Computed values

crystal; symmetry; method; result
orthorhombic La₃Ni₄ intermetallic; Immm, orthorhombic; r2SCAN; "average QTAIM charge of La 1.22 e; average QTAIM charge of Ni -0.92 e"
Pd12AlSn3; P4/mmm; r2SCAN; "average QTAIM charge of Pd -0.36 e; average QTAIM charge of Al 1.72 e; average QTAIM charge of Sn 0.87 e"
hexagonal LaPtBi intermetallic; P6₃mc, hexagonal; r²SCAN+rVV10; "average QTAIM charge of La 1.59 e; average QTAIM charge of Pt -1.26 e; average QTAIM charge of Bi -0.33 e"
MgGaAl; F-43m; r2SCAN; "average QTAIM charge of Mg 1.57 e; average QTAIM charge of Ga -2.50 e; average QTAIM charge of Al 0.93 e"
cubic strontium bismuth scandium oxide (Sr₂BiScO₆); Fm3̄m, cubic; r2SCAN; "average QTAIM charge of Sr 1.65 e; average QTAIM charge of Bi 2.67 e; average QTAIM charge of Sc 2.10 e; average QTAIM charge of O -1.35 e"
orthorhombic cobalt tantalum telluride (CoTaTe₄); Pmn2₁, orthorhombic; r²SCAN+rVV10; "average QTAIM charge of Co 0.05 e; average QTAIM charge of Ta 1.37 e; average QTAIM charge of Te -0.36 e"
orthorhombic praseodymium cobalt germanide (Pr₃CoGe₂); Pnma, orthorhombic; r2SCAN; "average QTAIM charge of Pr 1.30 e; average QTAIM charge of Co -0.66 e; average QTAIM charge of Ge -1.62 e"
Sr2Ca4As3F2; I4/mmm; r2SCAN; "average QTAIM charge of Sr 1.42 e; average QTAIM charge of Ca 1.39 e; average QTAIM charge of As -2.20 e; average QTAIM charge of F -0.91 e"
orthorhombic zirconium titanium germanide (ZrTi₂Ge); Cmcm, orthorhombic; r2SCAN; "average QTAIM charge of Zr 1.31 e; average QTAIM charge of Ti 0.36 e; average QTAIM charge of Ge -2.03 e"
orthorhombic Fe₂RhPd₅ intermetallic; Pbam, orthorhombic; r2SCAN; "average QTAIM charge of Fe 0.82 e; average QTAIM charge of Rh -0.23 e; average QTAIM charge of Pd -0.28 e"
triclinic C₁₂H₁₄FeN₂O₂S₂; P1̄, triclinic; r²SCAN+rVV10; "average QTAIM charge of N -1.17 e; average QTAIM charge of H 0.06 e; average QTAIM charge of Fe 1.05 e; average QTAIM charge of C 0.31 e; average QTAIM charge of O -1.22 e; average QTAIM charge of S -0.39 e"
SrMgNi4; F-43m; r2SCAN; "average QTAIM charge of Sr 1.14 e; average QTAIM charge of Mg 1.52 e; average QTAIM charge of Ni -0.66 e"